Computed values

| compound | space group | theory | result |
|---|---|---|---|
| orthorhombic Hf3WN6 | Pcca | r²SCAN | volume 12.3 Å³/atom |
| monoclinic CoRuSi2 | P2_1 | r²SCAN | density 7.47 g/cm³; energy above competing phases 15 meV/atom; cohesive energy 5.64 eV/atom |